Simulation summary

formula & symmetry & system & theory & work function φ [eV] \\
\hline
Cr₈N(100) surface & P4₂/mnm & 16.5 Å film & DFT (LDA) & 5.0 \\
GaZnTi(112̄0) surface & P6̄m2 & 12.5 Å film & rev-vdW-DF2 & 4.7 \\
Zr₂Sc₆O(100) surface & C2/m & 5.8 Å film & TM & 3.4 \\
Zn₃NiZr₂ & - & (101̄0) surface slab, about 9 Å thick (on the ordered crystal's own axes), with Li for the outermost Zn & DFT-PBEsol & 3.5 \\